Computed values

compound & space group & system & method & remark & calculated E_gap [eV] & experiment \\
\hline
Cs2SnZn2Te4 & C2/m & (010) surface, 9.0 Å film & GGA-PBEsol & - & 1.07 & - \\
La3Ag4Sn2Ge2 & C2/m & (110) surface, 12.9 Å film & HSEsol & - & 0.00 & - \\
NiHfAs2 & Pnma & (001) surface, 13.0 Å film & optB88-vdW & - & 0.00 & - \\
bcc iron (110) & - & thickness t = 7.9 Å & PBEsol+DMFT & - & 0.00 & bulk Fe (Im-3m): band gap 0 eV (a metal, no gap) \\
RuCrP2 (010) & Pmc2_1, orthorhombic & thickness t = 12.2 Å & vdW-DF3-opt1 & - & 0.00 & - \\
HfTi2O (100) & Cmmm, orthorhombic & thickness t = 6.9 Å & r²SCAN+D3(BJ) & - & 0.00 & - \\
MgNiSi (100) & P4/nmm, tetragonal & thickness t = 9.6 Å & r²SCAN+rVV10 & - & 0.00 & - \\
Ga7N3Sb4 & R3, rhombohedral & - & HSE & - & 0.58 & - \\
Ag2F5 (100) & C2/c, monoclinic & thickness t = 13.5 Å & HSEsol & - & 0.00 & - \\
boron monoselenide & Fmm2, orthorhombic & nanosheet, 2L & HSE06+D3 & doubtful: the cell may not be fully relaxed & 3.19 & - \\
TiNi4 (110) & I4/m, tetragonal & thickness t = 7.9 Å & WC & - & 0.00 & - \\
Zr3Ir2RhAl3 & P-62m & (10-10) surface, 18.3 Å film & HSE & - & 0.00 & - \\
BeZn3Se4 (100) & I-42m, tetragonal & thickness t = 13.8 Å & HSEsol & - & 1.82 & - \\
Rh2CoAl & - & (11-20) film, about 8 Å thick, with Ni for the outermost Al & HSE12 & - & 0.00 & - \\
TiNiAl2 & P3m1 & - & vdW-DF-cx & - & 0.00 & - \\
FeGeOSe & Pca2_1, orthorhombic & nanosheet, 1L nanosheet & HSE & not the ground state & 1.76 & - \\
Sc2ZrN2 (11-20) & R-3m, rhombohedral & thickness t = 6.4 Å & r²SCAN+SOC & - & 0.00 & - \\
CrMn3Te8 & R-3m & - & SOGGA & - & 0.00 & - \\
WCo2Ni & I-4m2 & - & GGA-PBEsol & - & 0.00 & - \\
Ru2PtCuAl2 & Cmmm, orthorhombic & - & mBEEF & - & 0.00 & - \\
TaRhZn2 & Cmm2, orthorhombic & - & HSE & - & 0.00 & - \\
Al2Te5 & C2/m, monoclinic & nanosheet, 3L & r²SCAN+D3(BJ) & - & 1.31 & - \\
MgNb2S4 & Pnnm & - & HSE & - & 0.94 & - \\
Sr3Cd4La & P4/mmm, tetragonal & - & r²SCAN & - & 0.00 & - \\